Computed values

Q: What does r2SCAN+rVV10 give for a free-standing (110) film of 16 cation layers cut from monoclinic (P21/c) Hf0.5Zr0.5O2 (Hf and Zr in alternate planes, bare) (remark: not checked against measurements)?
A: The mean cation q<sub>Bader</sub> (cation layer 13 from the higher-E<sub>vac</sub> face) is 2.66 e, the mean cation q<sub>Bader</sub> (cation layer 14 from the higher-E<sub>vac</sub> face) is 2.66 e, the mean cation q<sub>Bader</sub> (cation layer 15 from the higher-E<sub>vac</sub> face) is 2.64 e and the mean cation q<sub>Bader</sub> (cation layer 16 from the higher-E<sub>vac</sub> face) is 2.58 e.